Simulation summary

Formula  Space group  Case  Method  Remark  Electron affinity [eV]
CrGaS$_2$Br$_2$  Pmm2, no. 25  2D sheet, thickness of 2 layers  rev-vdW-DF2  doubtful  5.67